Task: estimate the DFT (PBEsol) result for a neutral Pt monovacancy in PtPd₃Ga₄ (space group R3) (supercell of 32 atoms).
Answer: mean density of states in a window of roughly ±0.4 eV centred on EF 0.289 states/eV per atom